formula	symmetry	system	theory	remark	EMFP at 295 K, ∥ a (ρλ product / phonon-limited resistivity) [nm]	EMFP at 295 K, ∥ b (ρλ product / phonon-limited resistivity) [nm]	electron mean free path λ along c at 295 K, from the ρλ product and the phonon-limited resistivity [nm]	a-axis electron mean free path at 295 K (current-weighted average) [nm]	b-axis electron mean free path at 295 K (current-weighted average) [nm]	current-weighted electron mean free path along the c axis at 295 K [nm]
Nb5B6	Cmmm	with the a axis shorter than b	PBEsol + Boltzmann transport	the same calculation in r2SCAN missed its lab check	11.5	10.9	10.9	12.3	11.7	11.9